r²SCAN+U predicts that rhombohedral Ba₆Mn₅O₁₅ (R32) has an E_f of -2.59 eV per atom.

r²SCAN+U gives rhombohedral Cu₄Si₃O₈ (R-3m) an atomic volume of 9.6 Å^3/atom.

r2SCAN gives tetragonal OsIr₂ZnGa₂Ge₂(102) surface (P-4n2) (remark: may be polar) an E_surf of 1.77 J/m².

PBEsol gives tetragonal Rb₃Zn₄As₄Br(103) surface (P4/mmm) an E_surf of 0.38 J/m².